Computed values

* amorphous ternary oxide containing indium and gallium in a mole ratio of 1 to 1, O atom (bonded to 2 In and 2 Ga; 3.67 Å from the defect) at an O vacancy (charge 0; the missing O was bonded to 2 In and 2 Ga; nearest metals Ga at 1.3 Å, In at 1.9 Å, In at 2.2 Å, Ga at 2.6 Å and Ga at 3.6 Å): r²SCAN (remark: not checked against measurements; a learned potential made the glass; with the core hole its sign may differ) initial-state O 1s binding energy relative to the average for oxygen in the defect-free film -0.16 eV, initial-state contribution to the O 1s binding energy shift, referenced to the same atom with no defect present -0.07 eV
* amorphous oxide with a metal composition of In:Ga:Zn = 1:1:2, O atom (of a hydroxyl; neighbours Zn at 1.98 Å (which has 4 O), In at 2.24 Å (6 O), In at 2.39 Å (6 O); H at 0.968 Å; 0.97 Å from the defect) at interstitial H (charge -1; as a hydroxyl; nearest metals Zn at 2.4 Å, In at 2.6 Å, In at 2.7 Å, Ga at 2.9 Å and Zn at 2.9 Å): r²SCAN (remark: not checked against measurements; a learned potential made the glass; it may ionize in a larger cell; metals trap two of the electrons, and in HSE06 such forms are almost never as stable as charge +1; includes a lasting rearrangement of the glass; without the cell's charged background, about 0.2 eV higher per unit of positive charge; with the core hole its sign may differ) initial-state O 1s binding energy relative to the average for oxygen in the defect-free film 0.81 eV, initial-state contribution to the O 1s binding energy shift, referenced to the same atom with no defect present 1.75 eV
* amorphous Ga-Zn oxide (Ga:Zn = 1:1), O atom (bonded to 1 Ga and 3 Zn; to 4 Zn without the defect; 2.78 Å from the defect) at an O vacancy (charge 0; the missing O was bonded to 2 Ga and 2 Zn; nearest metals Ga at 1.2 Å, Ga at 1.6 Å, Zn at 2.4 Å, Zn at 2.4 Å and Zn at 3.4 Å): r²SCAN (remark: not checked against measurements; a learned potential made the glass; with the core hole its sign may differ) initial-state O 1s binding energy relative to the average for oxygen in the defect-free film 0.06 eV, initial-state contribution to the O 1s binding energy shift, referenced to the same atom with no defect present 0.31 eV
* amorphous ternary oxide containing indium and zinc in a mole ratio of 2 to 1, O atom (bonded to 2 In and 2 Zn; 2.96 Å from the defect) at interstitial H (charge -1; as H on metal; nearest metals In at 1.9 Å, In at 2.0 Å, In at 2.2 Å, In at 3.0 Å and Zn at 3.3 Å): r²SCAN (remark: not checked against measurements; a learned potential made the glass; usually not the lowest form at this charge; includes a lasting rearrangement of the glass; without the cell's charged background, about 0.2 eV higher per unit of positive charge; with the core hole its sign may differ) initial-state O 1s binding energy relative to the average for oxygen in the defect-free film -0.07 eV, initial-state contribution to the O 1s binding energy shift, referenced to the same atom with no defect present 0.04 eV
* amorphous ternary oxide containing indium and zinc in a mole ratio of 1 to 5, O atom (bonded to 1 In and 3 Zn; 3.17 Å from the defect) at an O vacancy holding one H (charge -1; as H on metal; the missing O was bonded to 4 Zn; nearest metals Zn at 1.9 Å, Zn at 1.9 Å, Zn at 2.0 Å, Zn at 2.5 Å and In at 3.0 Å): r²SCAN (remark: not checked against measurements; a learned potential made the glass; it may ionize in a larger cell; metals trap two of the electrons, and in HSE06 such forms are almost never as stable as charge +1; without the cell's charged background, about 0.2 eV higher per unit of positive charge; with the core hole its sign may differ) initial-state O 1s binding energy relative to the average for oxygen in the defect-free film 0.26 eV, initial-state contribution to the O 1s binding energy shift, referenced to the same atom with no defect present 0.02 eV
* amorphous In-Ga-Zn oxide (In:Ga:Zn = 5:1:6), O atom (neighbours Zn at 1.98 Å (which has 4 O), Zn at 1.98 Å (4 O), Zn at 2.07 Å (4 O), In at 2.17 Å (5 O); 2.45 Å from the defect) at an O vacancy holding one H (charge +1; as H on metal; the missing O was bonded to 2 In and 2 Zn; nearest metals In at 1.8 Å, In at 2.1 Å, Zn at 2.4 Å, Zn at 2.7 Å and Zn at 2.9 Å): r²SCAN (remark: not checked against measurements; a learned potential made the glass; includes a lasting rearrangement of the glass; without the cell's charged background, about 0.2 eV higher per unit of positive charge; with the core hole its sign may differ) initial-state O 1s binding energy relative to the average for oxygen in the defect-free film 0.83 eV, initial-state contribution to the O 1s binding energy shift, referenced to the same atom with no defect present 0.40 eV
* amorphous In-Ga-Zn oxide (In:Ga:Zn = 2:1:2), O atom (bonded to 1 Ga and 2 Zn; to 1 In, 1 Ga and 2 Zn without the defect; 3.36 Å from the defect) at an O vacancy holding two H (charge +2; as one H on metal and a hydroxyl; the missing O was bonded to 2 In and 1 Zn; nearest metals In at 1.8 Å, Zn at 2.5 Å, Zn at 2.7 Å, In at 2.8 Å and Zn at 3.2 Å): r²SCAN (remark: not checked against measurements; a learned potential made the glass; the structure isn't a minimum in HSE06; includes a lasting rearrangement of the glass; without the cell's charged background, about 0.2 eV higher per unit of positive charge; with the core hole its sign may differ) initial-state O 1s binding energy relative to the average for oxygen in the defect-free film 0.06 eV, initial-state contribution to the O 1s binding energy shift, referenced to the same atom with no defect present -0.32 eV
* amorphous In-Ga-Zn oxide (In:Ga:Zn = 2:1:3), O atom (bonded to 1 In, 1 Ga and 2 Zn; 2.90 Å from the defect) at interstitial H (charge -1; as H on metal; nearest metals Zn at 1.6 Å, Zn at 1.7 Å, Ga at 2.5 Å, Zn at 2.5 Å and Ga at 3.0 Å): r²SCAN (remark: not checked against measurements; a learned potential made the glass; usually not the lowest form at this charge; without the cell's charged background, about 0.2 eV higher per unit of positive charge; with the core hole its sign may differ) initial-state O 1s binding energy relative to the average for oxygen in the defect-free film 1.05 eV, initial-state contribution to the O 1s binding energy shift, referenced to the same atom with no defect present 0.34 eV
* amorphous-phase Ga2O3, O atom (bonded to 3 Ga; 3.04 Å from the defect) at an O vacancy (charge +2; the missing O was bonded to 3 Ga; nearest metals Ga at 2.1 Å, Ga at 2.2 Å, Ga at 3.0 Å, Ga at 3.1 Å and Ga at 3.3 Å): r²SCAN (remark: not checked against measurements; a learned potential made the glass; without the cell's charged background, about 0.2 eV higher per unit of positive charge; with the core hole its sign may differ) initial-state O 1s binding energy relative to the average for oxygen in the defect-free film -0.27 eV, initial-state contribution to the O 1s binding energy shift, referenced to the same atom with no defect present 0.34 eV
* amorphous In-Ga-Zn oxide (In:Ga:Zn = 3:2:1), interstitial H (charge +1): r²SCAN (remark: not checked against measurements; a learned potential made the glass; without the cell's charged background, about 0.2 eV higher per unit of positive charge; with the core hole its sign may differ; some sites include a lasting rearrangement of the glass) initial-state O 1s binding energy shift (averaged over non-hydroxyl O within 4 Å of the defect, relative to the same atoms in the defect-free structure, mean of 32 sites) 0.11 eV, initial-state O 1s core-electron binding energy shift (ΔCEBE) from the same atoms in the defect-free host, averaged over non-hydroxyl O within 4 Å of the defect, minimum of 32 sites sampled -0.10 eV, initial-state ΔEB(O 1s) (mean for non-hydroxyl O within 4 Å of the defect, referenced to the same atoms in the defect-free cell, highest of 32 sites) 0.19 eV
* amorphous ternary oxide containing indium and zinc in a mole ratio of 5 to 1, O atom (neighbours In at 2.07 Å (which has 5 O), In at 2.14 Å (5 O), In at 2.17 Å (6 O), In at 2.64 Å (6 O); 2.57 Å from the defect) at an O vacancy with one H 2.8 Å away (charge -1; as H on metal; the missing O was bonded to 3 In; the metals nearest to the vacant site are In at 1.5 Å, In at 1.9 Å, In at 2.3 Å, In at 2.8 Å and In at 3.4 Å): r²SCAN (remark: not checked against measurements; a learned potential made the glass; metals trap two of the electrons, and in HSE06 such forms are almost never as stable as charge +1; without the cell's charged background, about 0.2 eV higher per unit of positive charge; with the core hole its sign may differ) initial-state O 1s binding energy relative to the average for oxygen in the defect-free film -0.26 eV, initial-state contribution to the O 1s binding energy shift, referenced to the same atom with no defect present -0.53 eV
* amorphous Ga-Zn oxide (Ga:Zn = 5:1), O atom (bonded to 3 Ga; 3.43 Å from the defect) at an O vacancy (charge +2; the missing O was bonded to 3 Ga; nearest metals Ga at 2.3 Å, Ga at 2.3 Å, Ga at 2.9 Å, Ga at 3.0 Å and Zn at 3.3 Å): r²SCAN (remark: not checked against measurements; a learned potential made the glass; includes a lasting rearrangement of the glass; without the cell's charged background, about 0.2 eV higher per unit of positive charge; with the core hole its sign may differ) initial-state O 1s binding energy relative to the average for oxygen in the defect-free film 0.15 eV, initial-state contribution to the O 1s binding energy shift, referenced to the same atom with no defect present -0.28 eV
* InGaZnO4 (amorphous, low density, 5.24 g/cm³), interstitial H (charge -1; with two electrons trapped on metals): r²SCAN (remark: not checked against measurements; a learned potential made the glass; without the cell's charged background, about 0.2 eV higher per unit of positive charge; with the core hole its sign may differ; some sites may ionize in a larger cell; some sites aren't minima in HSE06; most sites include a lasting rearrangement of the glass; most sites are probably less stable than at charge +1) initial-state O 1s binding energy shift (averaged over non-hydroxyl O within 4 Å of the defect, relative to the same atoms in the defect-free structure, mean of 34 sites) -0.09 eV, initial-state O 1s core-electron binding energy shift (ΔCEBE) from the same atoms in the defect-free host, averaged over non-hydroxyl O within 4 Å of the defect, minimum of 34 sites sampled -0.30 eV, initial-state ΔEB(O 1s) (mean for non-hydroxyl O within 4 Å of the defect, referenced to the same atoms in the defect-free cell, highest of 34 sites) 0.07 eV
* amorphous In-Ga-Zn oxide (In:Ga:Zn = 1:2:1), O atom (bonded to 1 In and 3 Ga; 2.64 Å from the defect) at interstitial H (charge +1; as a hydroxyl; nearest metals Ga at 2.3 Å, In at 2.6 Å, Ga at 2.8 Å, Ga at 2.8 Å and Ga at 2.9 Å): r²SCAN (remark: not checked against measurements; a learned potential made the glass; without the cell's charged background, about 0.2 eV higher per unit of positive charge; with the core hole its sign may differ) initial-state O 1s binding energy relative to the average for oxygen in the defect-free film 0.47 eV, initial-state contribution to the O 1s binding energy shift, referenced to the same atom with no defect present 0.07 eV
* amorphous In-Zn oxide (In:Zn = 1:2), O atom (neighbours Zn at 1.96 Å (which has 4 O), Zn at 2.01 Å (4 O), Zn at 2.02 Å (4 O), In at 2.13 Å (5 O)), defect-free, quenched sample 6: r²SCAN (remark: not checked against measurements; a learned potential made the glass) initial-state O 1s binding energy relative to the average for oxygen in the defect-free film 0.27 eV
* amorphous oxide with a metal composition of In:Ga:Zn = 3:1:1, O atom (bonded to 3 In and 1 Zn; 3.30 Å from the defect) at interstitial H (charge -1; as a hydroxyl; nearest metals In at 2.7 Å, In at 2.7 Å, In at 2.7 Å, In at 2.8 Å and Ga at 3.1 Å): r²SCAN (remark: not checked against measurements; a learned potential made the glass; metals trap two of the electrons, and in HSE06 such forms are almost never as stable as charge +1; includes a lasting rearrangement of the glass; without the cell's charged background, about 0.2 eV higher per unit of positive charge; with the core hole its sign may differ) initial-state O 1s binding energy relative to the average for oxygen in the defect-free film 0.02 eV, initial-state contribution to the O 1s binding energy shift, referenced to the same atom with no defect present 0.13 eV
* amorphous ternary oxide containing indium and gallium in a mole ratio of 1 to 2, O atom (bonded to 2 In and 1 Ga; 3.14 Å from the defect) at an O vacancy (charge 0; the missing O was bonded to 2 In and 1 Ga; nearest metals Ga at 1.4 Å, In at 2.1 Å, In at 2.5 Å, Ga at 2.9 Å and Ga at 3.3 Å): r²SCAN (remark: not checked against measurements; a learned potential made the glass; with the core hole its sign may differ) initial-state O 1s binding energy relative to the average for oxygen in the defect-free film 0.03 eV, initial-state contribution to the O 1s binding energy shift, referenced to the same atom with no defect present -0.03 eV
* amorphous oxide with a metal composition of In:Ga:Zn = 1:3:6, O atom (bonded to 2 Ga and 2 Zn; 3.52 Å from the defect) at an O vacancy holding two H (charge +2; as one H on metal and a hydroxyl; the missing O was bonded to 1 Ga and 3 Zn; nearest metals Ga at 1.6 Å, Zn at 2.1 Å, Zn at 2.1 Å, Zn at 2.6 Å and In at 3.4 Å): r²SCAN (remark: not checked against measurements; a learned potential made the glass; without the cell's charged background, about 0.2 eV higher per unit of positive charge; with the core hole its sign may differ) initial-state O 1s binding energy relative to the average for oxygen in the defect-free film 1.09 eV, initial-state contribution to the O 1s binding energy shift, referenced to the same atom with no defect present -0.03 eV
* amorphous ternary oxide containing gallium and zinc in a mole ratio of 2 to 1, O atom (of a hydroxyl; neighbours Ga at 1.87 Å (which has 5 O), Ga at 1.98 Å (5 O); H at 0.980 Å; 0.98 Å from the defect) at interstitial H (charge +1; as a hydroxyl; nearest metals Ga at 2.4 Å, Zn at 2.5 Å, Ga at 2.6 Å, Ga at 3.0 Å and Ga at 3.1 Å): r²SCAN (remark: not checked against measurements; a learned potential made the glass; without the cell's charged background, about 0.2 eV higher per unit of positive charge; with the core hole its sign may differ) initial-state O 1s binding energy relative to the average for oxygen in the defect-free film 0.67 eV, initial-state contribution to the O 1s binding energy shift, referenced to the same atom with no defect present 1.14 eV
* amorphous oxide with a metal composition of In:Ga:Zn = 1:4:1, O atom (neighbours Ga at 1.84 Å (which has 4 O), Zn at 1.88 Å (4 O), Ga at 1.93 Å (5 O)), no defects, quench #4: r²SCAN (remark: not checked against measurements; a learned potential made the glass) initial-state O 1s binding energy relative to the average for oxygen in the defect-free film -0.28 eV
* amorphous oxide with a metal composition of In:Ga:Zn = 4:2:3, O atom (bonded to 3 In and 1 Zn; 3.06 Å from the defect) at an O vacancy with one H 2.2 Å away (charge -1; as H on metal; the missing O was bonded to 2 In and 2 Ga; the metals nearest to the vacant site are In at 1.5 Å, Zn at 1.7 Å, In at 2.3 Å, Ga at 2.8 Å and Ga at 3.7 Å): r²SCAN (remark: not checked against measurements; a learned potential made the glass; metals trap two of the electrons, and in HSE06 such forms are almost never as stable as charge +1; without the cell's charged background, about 0.2 eV higher per unit of positive charge; with the core hole its sign may differ) initial-state O 1s binding energy relative to the average for oxygen in the defect-free film 0.05 eV, initial-state contribution to the O 1s binding energy shift, referenced to the same atom with no defect present 0.09 eV
* amorphous ternary oxide containing indium and gallium in a mole ratio of 2 to 1, O atom (bonded to 4 In; 2.62 Å from the defect) at an O vacancy holding one H (charge +1; as H on metal; the missing O was bonded to 4 In; nearest metals In at 2.2 Å, In at 2.2 Å, In at 2.4 Å, In at 2.6 Å and In at 3.6 Å): r²SCAN (remark: not checked against measurements; a learned potential made the glass; without the cell's charged background, about 0.2 eV higher per unit of positive charge; with the core hole its sign may differ) initial-state O 1s binding energy relative to the average for oxygen in the defect-free film 0.05 eV, initial-state contribution to the O 1s binding energy shift, referenced to the same atom with no defect present 0.28 eV
* amorphous ternary oxide containing gallium and zinc in a mole ratio of 1 to 5, O atom (bonded to 1 Ga and 3 Zn; 2.46 Å from the defect) at interstitial H (charge -1; as H on metal; nearest metals Zn at 1.6 Å, Ga at 1.7 Å, Ga at 3.1 Å, Zn at 3.2 Å and Zn at 3.4 Å): r²SCAN (remark: not checked against measurements; a learned potential made the glass; usually not the lowest form at this charge; without the cell's charged background, about 0.2 eV higher per unit of positive charge; with the core hole its sign may differ) initial-state O 1s binding energy relative to the average for oxygen in the defect-free film 0.10 eV, initial-state contribution to the O 1s binding energy shift, referenced to the same atom with no defect present -0.69 eV
* amorphous oxide with a metal composition of In:Ga:Zn = 2:3:1, O atom (bonded to 2 In, 1 Ga and 1 Zn; 3.29 Å from the defect) at an O vacancy holding one H (charge -1; as H on metal; the missing O was bonded to 3 In and 1 Ga; nearest metals Ga at 2.0 Å, In at 2.3 Å, In at 2.3 Å, In at 2.4 Å and Ga at 2.8 Å): r²SCAN (remark: not checked against measurements; a learned potential made the glass; it may ionize in a larger cell; metals trap two of the electrons, and in HSE06 such forms are almost never as stable as charge +1; includes a lasting rearrangement of the glass; without the cell's charged background, about 0.2 eV higher per unit of positive charge; with the core hole its sign may differ) initial-state O 1s binding energy relative to the average for oxygen in the defect-free film 0.20 eV, initial-state contribution to the O 1s binding energy shift, referenced to the same atom with no defect present 0.04 eV
* amorphous oxide with a metal composition of In:Ga:Zn = 2:1:1, O atom (bonded to 3 In; 2.47 Å from the defect) at an O vacancy holding two H (charge 0; as two H on metals; the missing O was bonded to 1 In, 2 Ga and 1 Zn; nearest metals Ga at 1.7 Å, Zn at 1.8 Å, In at 2.2 Å, Ga at 3.1 Å and In at 3.7 Å): r²SCAN (remark: not checked against measurements; a learned potential made the glass; with the core hole its sign may differ) initial-state O 1s binding energy relative to the average for oxygen in the defect-free film -0.53 eV, initial-state contribution to the O 1s binding energy shift, referenced to the same atom with no defect present -0.43 eV
* amorphous In-Ga-Zn oxide (In:Ga:Zn = 10:1:1), O atom (bonded to 3 In and 1 Zn; 3.61 Å from the defect) at interstitial H (charge -1; as a hydroxyl; nearest metals In at 2.6 Å, In at 2.6 Å, In at 2.8 Å, In at 2.9 Å and Zn at 2.9 Å): r²SCAN (remark: not checked against measurements; a learned potential made the glass; metals trap two of the electrons, and in HSE06 such forms are almost never as stable as charge +1; includes a lasting rearrangement of the glass; without the cell's charged background, about 0.2 eV higher per unit of positive charge; with the core hole its sign may differ) initial-state O 1s binding energy relative to the average for oxygen in the defect-free film 0.59 eV, initial-state contribution to the O 1s binding energy shift, referenced to the same atom with no defect present 0.20 eV
* amorphous In-Ga-Zn oxide (In:Ga:Zn = 5:1:3), O atom (bonded to 2 In and 1 Zn; to 2 In and 2 Zn without the defect; 2.92 Å from the defect) at an O vacancy (charge 0; the missing O was bonded to 1 In, 1 Ga and 1 Zn; nearest metals Ga at 1.4 Å, Zn at 1.6 Å, In at 2.1 Å, Zn at 3.3 Å and Zn at 3.4 Å): r²SCAN (remark: not checked against measurements; a learned potential made the glass; with the core hole its sign may differ) initial-state O 1s binding energy relative to the average for oxygen in the defect-free film -0.07 eV, initial-state contribution to the O 1s binding energy shift, referenced to the same atom with no defect present 0.06 eV
* amorphous ternary oxide containing indium and gallium in a mole ratio of 3 to 1, O atom (bonded to 2 In and 1 Ga; 4.00 Å from the defect) at interstitial H (charge +1; as a hydroxyl; nearest metals Ga at 2.4 Å, In at 2.6 Å, In at 2.7 Å, In at 2.9 Å and In at 3.1 Å): r²SCAN (remark: not checked against measurements; a learned potential made the glass; without the cell's charged background, about 0.2 eV higher per unit of positive charge; with the core hole its sign may differ) initial-state O 1s binding energy relative to the average for oxygen in the defect-free film -0.32 eV, initial-state contribution to the O 1s binding energy shift, referenced to the same atom with no defect present -0.01 eV
* amorphous ternary oxide containing indium and gallium in a mole ratio of 1 to 5, O atom (bonded to 3 Ga; 3.70 Å from the defect) at interstitial H (charge -1; as a hydroxyl; nearest metals Ga at 2.3 Å, Ga at 2.5 Å, Ga at 2.6 Å, Ga at 2.7 Å and Ga at 2.7 Å): r²SCAN (remark: not checked against measurements; a learned potential made the glass; metals trap two of the electrons, and in HSE06 such forms are almost never as stable as charge +1; includes a lasting rearrangement of the glass; without the cell's charged background, about 0.2 eV higher per unit of positive charge; with the core hole its sign may differ) initial-state O 1s binding energy relative to the average for oxygen in the defect-free film 0.41 eV, initial-state contribution to the O 1s binding energy shift, referenced to the same atom with no defect present -0.22 eV
* amorphous ternary oxide containing gallium and zinc in a mole ratio of 1 to 2, O atom (bonded to 2 Ga and 1 Zn; 3.86 Å from the defect) at interstitial H (charge -1; as H on metal; nearest metals Zn at 1.6 Å, Zn at 1.7 Å, Ga at 2.7 Å, Zn at 3.0 Å and Ga at 3.5 Å): r²SCAN (remark: not checked against measurements; a learned potential made the glass; usually not the lowest form at this charge; includes a lasting rearrangement of the glass; without the cell's charged background, about 0.2 eV higher per unit of positive charge; with the core hole its sign may differ) initial-state O 1s binding energy relative to the average for oxygen in the defect-free film -0.06 eV, initial-state contribution to the O 1s binding energy shift, referenced to the same atom with no defect present 0.02 eV
* amorphous ternary oxide containing indium and zinc in a mole ratio of 1 to 1, O atom (bonded to 4 In; 3.28 Å from the defect) at interstitial H (charge -1; as a hydroxyl; nearest metals In at 2.6 Å, In at 2.7 Å, In at 3.2 Å, In at 3.2 Å and In at 3.4 Å): r²SCAN (remark: not checked against measurements; a learned potential made the glass; it may ionize in a larger cell; metals trap two of the electrons, and in HSE06 such forms are almost never as stable as charge +1; without the cell's charged background, about 0.2 eV higher per unit of positive charge; with the core hole its sign may differ) initial-state O 1s binding energy relative to the average for oxygen in the defect-free film -0.08 eV, initial-state contribution to the O 1s binding energy shift, referenced to the same atom with no defect present -0.17 eV
* amorphous In-Zn oxide (In:Zn = 1:3), O atom (neighbours Zn at 1.93 Å (which has 4 O), Zn at 1.97 Å (4 O), Zn at 1.98 Å (4 O), Zn at 2.40 Å (4 O); 2.7 Å from the defect) at an O vacancy holding one H (charge +1; as H on metal; the missing O was bonded to 4 Zn; nearest metals Zn at 1.9 Å, Zn at 2.0 Å, Zn at 2.0 Å, Zn at 3.0 Å and Zn at 3.5 Å): r²SCAN (remark: not checked against measurements; a learned potential made the glass; without the cell's charged background, about 0.2 eV higher per unit of positive charge; with the core hole its sign may differ) initial-state O 1s binding energy relative to the average for oxygen in the defect-free film 0.24 eV, initial-state contribution to the O 1s binding energy shift, referenced to the same atom with no defect present 0.49 eV